Formula	System	Theory	Remark	Result
amorphous In-Zn oxide (In:Zn = 1:1)	O atom (bonded to 2 In and 2 Zn; 3.44 Å from the defect) at an O vacancy with one H 4.1 Å away (charge -1; as H on metal; the missing O was bonded to 2 In and 2 Zn; the metals nearest to the vacant site are Zn at 1.6 Å, In at 1.8 Å, In at 2.5 Å, In at 3.1 Å and Zn at 3.3 Å)	LAK on r2SCAN geometries	such values missed their lab check; a learned potential made the glass; metals trap two of the electrons, and in HSE06 such forms are almost never as stable as charge +1; the sign means little, as η is near 1	¹⁷O C_Q -2.62 MHz
amorphous InGaO_x (In/Ga = 1/2)	O atom (neighbours Ga at 1.84 Å (which has 4 O), Ga at 1.89 Å (5 O), Ga at 1.95 Å (4 O); 3.61 Å from the defect) at an O vacancy with one H 3.6 Å away (charge -1; as H on metal; the missing O was bonded to 1 In and 2 Ga; the metals nearest to the vacant site are In at 1.5 Å, Ga at 1.7 Å, In at 2.5 Å, Ga at 3.0 Å and Ga at 3.3 Å)	LAK on r2SCAN geometries	such values missed their lab check; a learned potential made the glass; metals trap two of the electrons, and in HSE06 such forms are almost never as stable as charge +1	¹⁷O C_Q 4.49 MHz; electric field gradient asymmetry parameter 0.86
amorphous multicomponent oxide with In, Ga and Zn cations in a mole ratio of 3:1:2	O atom (bonded to 1 In and 2 Zn; 3.92 Å from the defect) at interstitial H (charge +1; as a hydroxyl; nearest metals Zn at 2.5 Å, In at 2.5 Å, In at 2.8 Å, In at 2.9 Å and Ga at 2.9 Å)	r²SCAN	such values missed their lab check; a learned potential made the glass	¹⁷O C_Q 4.69 MHz; electric field gradient asymmetry parameter 0.43
amorphous multicomponent oxide with In, Ga and Zn cations in a mole ratio of 1:1:4	O atom (bonded to 1 In and 3 Zn; 3.00 Å from the defect) at an O vacancy with one H 3.8 Å away (charge -1; as H on metal; the missing O was bonded to 1 In, 1 Ga and 2 Zn; the metals nearest to the vacant site are Zn at 1.6 Å, In at 1.6 Å, Zn at 2.1 Å, Zn at 2.4 Å and Ga at 2.9 Å)	LAK on r2SCAN geometries	such values missed their lab check; a learned potential made the glass; it may ionize in a larger cell; metals trap two of the electrons, and in HSE06 such forms are almost never as stable as charge +1	¹⁷O C_Q -0.98 MHz
amorphous GaZnO_x (Ga/Zn = 2/1)	O atom (bonded to 2 Ga and 1 Zn; 3.07 Å from the defect) (the lower in coupling of 2 such) at an O vacancy (charge +2; the missing O was bonded to 2 Ga and 1 Zn; nearest metals Ga at 2.3 Å, Zn at 2.3 Å, Ga at 2.4 Å, Ga at 3.1 Å and Ga at 3.4 Å)	LAK on r2SCAN geometries	such values missed their lab check; a learned potential made the glass	¹⁷O C_Q 4.05 MHz
amorphous InGaO_x (In/Ga = 1/5)	O atom (bonded to 3 Ga at 1.86 to 1.94 Å), quenched sample no. 3, free of defects	r2SCAN with semicore states	such values missed their lab check; a learned potential made the glass	¹⁷O C_Q 4.98 MHz
amorphous multicomponent oxide with In, Ga and Zn cations in a mole ratio of 2:1:2	O atom (bonded to 1 In, 1 Ga and 2 Zn at 1.89 to 2.36 Å), quenched sample no. 5, free of defects	r2SCAN with semicore states	such values missed their lab check; a learned potential made the glass	¹⁷O C_Q 2.89 MHz
amorphous In-Zn oxide (In:Zn = 1:2)	O atom (bonded to 3 Zn; 2.85 Å from the defect) at an O vacancy holding one H (charge +1; as H on metal; the missing O was bonded to 3 Zn; nearest metals Zn at 1.7 Å, Zn at 1.8 Å, Zn at 2.7 Å, Zn at 2.9 Å and Zn at 3.2 Å)	r²SCAN	such values missed their lab check; a learned potential made the glass	¹⁷O C_Q 5.32 MHz; electric field gradient asymmetry parameter 0.33
amorphous multicomponent oxide with In, Ga and Zn cations in a mole ratio of 2:1:1	O atom (bonded to 2 In, 1 Ga and 1 Zn at 1.91 to 2.41 Å), quenched sample no. 8, free of defects	r2SCAN with semicore states	such values missed their lab check; a learned potential made the glass	¹⁷O C_Q -1.92 MHz
amorphous InGaO_x (In/Ga = 2/1)	O atom (bonded to 4 In; 3.99 Å from the defect) at interstitial H (charge -1; as H on metal; nearest metals Ga at 1.6 Å, In at 2.1 Å, In at 2.6 Å, In at 3.2 Å and In at 3.5 Å)	r²SCAN	such values missed their lab check; a learned potential made the glass; usually not the lowest form at this charge	¹⁷O C_Q 4.35 MHz; electric field gradient asymmetry parameter 0.30
amorphous multicomponent oxide with In, Ga and Zn cations in a mole ratio of 1:2:1	O atom (bonded to 1 In and 2 Ga; to 1 In, 2 Ga and 1 Zn without the defect; 2.56 Å from the defect) at an O vacancy holding one H (charge -1; as H on metal; the missing O was bonded to 2 In, 1 Ga and 1 Zn; nearest metals Zn at 1.9 Å, In at 2.3 Å, In at 2.3 Å, Ga at 2.5 Å and In at 3.4 Å)	HSE06 on r2SCAN geometries	such values missed their lab check; a learned potential made the glass; it may ionize in a larger cell; metals trap two of the electrons, and in HSE06 such forms are almost never as stable as charge +1	¹⁷O C_Q 5.17 MHz
amorphous multicomponent oxide with In, Ga and Zn cations in a mole ratio of 10:1:1	O atom (bonded to 3 In; 2.84 Å from the defect) at an O vacancy (charge +2; the missing O was bonded to 4 In; nearest metals In at 2.1 Å, In at 2.4 Å, In at 2.4 Å, In at 2.7 Å and In at 3.6 Å)	HSE06 on r2SCAN geometries	such values missed their lab check; a learned potential made the glass	¹⁷O C_Q 4.86 MHz